DFT results

Pd$_{7}$CaSr$_{2}$B$_{2}$ in R$\bar{3}$m, no. 166
functional: DFT-r2SCAN
quadrupole coupling size (Ca): 3.95 MHz
highest NQR line (Ca): 0.846 MHz
field gradient Vzz (B): -0.55 ×10²¹ V/m²
field gradient's asymmetry (B): 0.00
quadrupole coupling size (B): 0.537 MHz
highest NQR line (B): 0.268 MHz